DFT-r2SCAN predicts that monoclinic SrZr2F10 (C2/c) has an effective hole mass along a direction tilted 9° from the c axis of 7.3 m₀, a mh* along b of 31 m₀ and a mh* (9° from a*) of 47 m₀. DFT-HSE06 predicts that trigonal BiFeIO6 (P-31c) has a calculated direct gap Eg^dir of 1.40 eV and a calculated Eg (with SOC) of 1.02 eV. DFT-r2SCAN predicts that tetragonal Ti6CuGa (P4/mmm) has a largest sphere-integrated spin magnetic moment of 0.66 μ_B. DFT-r2SCAN gives triclinic Y13Al2 (P-1) a magnetization M of 0.0 μB per atom. DFT-r2SCAN predicts that the 121Sb nuclear gamma resonance (NGR) spectrum of tetragonal La2Ni4Ge3Sb (P4mm) has a Sb isomer shift relative to InSb of 1.76 mm/s, a quadrupolar coupling constant at the Sb nucleus of -7.99 mm/s, an electric field gradient (EFG) Vzz at antimony nuclei of 18.2 ×10²¹ V/m² and an electric field gradient asymmetry η at the antimony nucleus of 0.00. DFT-HSE06 predicts that monoclinic CaFeP4O12 (C2/c) has a largest unsigned sphere-projected magnetic moment among iron sites of 3.47 μ_B. DFT-HSE06 gives orthorhombic Sr2YMn2AlO7 (Ima2) a calculated electronic band gap of 2.5 eV. DFT-r2SCAN predicts that monoclinic Zr2Fe2Ge2C (C2/m) has a density of states at the Fermi energy of 0.27 per eV per atom. r2SCAN+U gives monoclinic Sr7Mn4O15 (P21/c) a stiffness matrix element C44 of 55.6 GPa, a stiffness matrix element C55 of 70.5 GPa, a stiffness matrix element C66 of 69.4 GPa, a stiffness matrix element C15 of -13.9 GPa, a stiffness matrix element C25 of -1.3 GPa and a stiffness matrix element C35 of -23.1 GPa. r2SCAN+rVV10 predicts that monoclinic Rb2KInBr4 (P2/m) has an effective mass of electrons of 0.63 m₀. DFT-r2SCAN gives monoclinic LaPdF7 (P21/c) a volume of 15 Å3/atom. r2SCAN shifted to the HSE06 gap predicts that triclinic ordered Cs0.5Na1.5U2MoO10 (P-1) has a direct absorption onset at α = 1 μm⁻¹ of 3.79 eV, a calculated energy difference ΔE (absorption onset minus band gap) of 0.13 eV, a direct absorption onset at α = 10 μm⁻¹ of 4.05 eV, an absorption coefficient at 589 nm from direct transitions of 0.00 per μm and a theoretical maximum power conversion efficiency of a 0.5 μm thick solar cell from direct absorption of 0.3 %. DFT-r2SCAN predicts that tetragonal YCr2Si2 (I4/mmm) has a 4d-projected electron count per Y site in the occupied bands of 2.2, an Y 4d-band center vs. EF (occupied states) of -2.41 eV, a 3d-projected electron count per Cr site in the occupied bands of 5.0, a Cr 3d-band center vs. EF (occupied states) of -1.99 eV, a 3p-projected electron count per Si site in the occupied bands of 3.1 and a Si 3p-band center vs. EF (occupied states) of -3.04 eV. r2SCAN+U shifted to the HSE06 gap predicts that monoclinic CsNiAsF6 (C2) has a direct absorption onset at α = 1 μm⁻¹ of 5.21 eV, a calculated energy difference ΔE (absorption onset minus band gap) of 0.03 eV, a direct absorption onset at α = 10 μm⁻¹ of 6.66 eV, an absorption coefficient at 589 nm from direct transitions of 0.00 per μm and a theoretical maximum power conversion efficiency of a 0.5 μm thick solar cell from direct absorption of 0.0 %. DFT-r2SCAN predicts that SrCoN3 (C2/m) has a magnetization M of 0.0 μB per atom. DFT-r2SCAN gives monoclinic ordered YTe0.2S0.8 (C2/m) a distance between the nearest yttrium and sulfur atoms of 2.71 Å and a distance between the nearest yttrium and tellurium atoms of 3.01 Å.